DFT results

r2SCAN run on Au₆TiMg (No. 12) finished: average Mg Bader charge = 1.65 e, average Ti Bader charge = 1.60 e, average Au Bader charge = -0.54 e
r²SCAN+U run on FeH₆P₃O₁₂ (No. 167) finished: average Fe Bader charge = 2.08 e, average H Bader charge = 0.64 e, average P Bader charge = 3.89 e, average O Bader charge = -1.46 e